First-principles data

crystal, symmetry, case, theory, remark, result
amorphous Ga-Zn oxide (Ga:Zn = 1:2), -, "84 O atoms, defect-free, quenched sample 7", LAK on r2SCAN geometries, such values missed their lab check; a learned potential made the glass, "mean absolute ¹⁷O NQCC (C_Q) over all O nuclei 3.63 MHz; mean abs(C_Q) of ¹⁷O (48 sites, O–metal CN = 3) 4.31 MHz; mean abs(C_Q) of ¹⁷O (36 sites, O–metal CN = 4) 2.71 MHz"
aqueous-phase oxidative attack of H2SO5 on the Ge–Ge bond of a Ge(GeH3)3-GeH3 cluster representing germanium, -, "microsolvated by 3 additional waters, 1 M etchant with its components preassociated, oxidation in a single step", LC-ωPBE-D3(BJ)/SMD//B3LYP-D4, this method missed its lab check, "ΔGRC relative to isolated reactants (T = 25 °C) 25.6 kJ mol⁻¹; relative Gibbs energy of the TS referenced to separated reactants (2 Ge-O bonds formed, Ge-Ge bond broken, O-O bond broken, 2 H transferred, 25 °C) 163.5 kJ mol⁻¹; free energy of the product complex with respect to the isolated reactants at 25 °C -349.2 kJ mol⁻¹"
Ti2AlC, "P6_3/mmc, No. 194", "F hopping between interstitial positions, (001) in-plane, fastest direction overall, F2 gas at 1 bar, extrapolated from infinite dilution assuming no compound forms", PBEsol + harmonic transition-state theory on rescaled r2SCAN geometries and vibrations, "not checked against measurements; one saddle of the network is mostly a move of host atoms, with an assumed prefactor; beyond the dilute limit, so only a formal value", common logarithm of the permeability coefficient in atoms per metre per second at 100 °C 44.6; common logarithm of the permeability coefficient in atoms per metre per second at 400 °C 32.9; common logarithm of the permeability coefficient in atoms per metre per second at 800 °C 27.5
SiH(NMe2)3 adsorbed on bare MgO(100), -, "adsorbed without dissociation, 0.71/nm²", r2SCAN+rVV10, -, "adsorption-induced deformation energy of the surface 0.19 eV; deformation energy of the adsorbate 0.65 eV; interaction energy of the deformed adsorbate and surface -1.73 eV; E_ads,nl (nonlocal dispersion part of the adsorption energy) -0.65 eV"